Calculated properties

crystal  case  method  remark  result
a-InGaZnO₄ (low density, 5.53 g/cc)  O atom (bonded to 1 In and 2 Ga at 1.80 to 2.08 Å), quenched structure 7, no defects  LAK on r2SCAN geometries  such values missed their lab check; a learned potential made the glass  NQCC C_Q for ¹⁷O 4.98 MHz
amorphous multicomponent oxide with In, Ga and Zn cations in a mole ratio of 2:1:1  In atom (bonded to 5 O at 2.05 to 2.22 Å), quenched structure 7, no defects  HSE06 on r2SCAN geometries  such values missed their lab check, which had only other elements; a learned potential made the glass  ¹¹⁵In quadrupolar coupling constant C_Q -179 MHz
clean (100)-oriented TiN surface  bis(tert-butylimido)bis(dimethylamido)molybdenum adsorbed on a full inhibitor layer of acetylacetone (enol) (bound by Hacac → C5H7O2* + ½ H2; 3.4 per nm²), 1.78 nm² periodic slab model  rev-vdW-DF2//r2SCAN+rVV10  not checked against measurements; its electronic state is in doubt  molecular adsorption energy, E(surface + molecule) − E(surface) − E(molecule) -0.68 eV
gas-phase reaction Si(CH3)3(N(C(CH3)(NCH3))(CH3)) → CH3NC(CH3)NCH2 + SiH(CH3)3  -  transition-state theory on PBE0-D3(BJ) with Lindemann falloff  the same calculation in ωB97M-V missed its lab check on main-group rates  log10 of the rate constant in s⁻¹ at 300 °C in 100 Pa of N₂ -14.4